Task: estimate the GGA-PBEsol result for an ordered alloy formed by replacing 1 out of every 8 Ga atoms with Cd in GaN (gallium nitride) (space group P63mc, No. 186) (wurtzite-type, uncharged Ga7CdN8 cell in space group P3m1, under pure shear stress along [-12-10] on (10-10), remaining stresses relaxed).
Answer: true shear stress at a shear strain of 21% 13.9 GPa, true shear stress at a shear strain of 24.5% 14.7 GPa, true shear stress at a shear strain of 26.2% 14.7 GPa and true shear stress at a shear strain of 28% 14.0 GPa

Q: What does r²SCAN give for an ordered alloy formed by replacing 1 out of every 8 N atoms with As in AlN (aluminum nitride) (space group P63mc, No. 186) (wurtzite-type, uncharged Al8N7As cell in space group P3m1, under pure shear stress along [-12-10] on (10-10), remaining stresses relaxed)?
A: The true shear stress at a shear strain of 17.5% is 12.9 GPa, the true shear stress at a shear strain of 19.2% is 12.8 GPa, the true shear stress at a shear strain of 21% is 12.8 GPa, the true shear stress at a shear strain of 24.5% is 13.2 GPa and the true shear stress at a shear strain of 28% is 13.0 GPa.

Q: What does GGA-PBEsol give for Si (space group Fd-3m, No. 227) ((111)[11-2] shear at a constant hydrostatic pressure of 4 GPa, other stress components relaxed, stress and strain relative to the hydrostatic state)?
A: The true shear stress at a shear strain of 21% is 5.82 GPa, the true shear stress at a shear strain of 24.5% is 5.94 GPa, the true shear stress at a shear strain of 28% is 5.87 GPa and the true shear stress at a shear strain of 31.5% is 5.59 GPa.